Computed values

Q: What does r2SCAN+rVV10 give for a neutral vacancy on the boron sublattice in Ru$_{5}$Nb$_{3}$B$_{2}$ [P4/mbm, no. 127] (40-atom supercell, referenced to the pure elements)?
A: The energy of formation is 1.92 eV.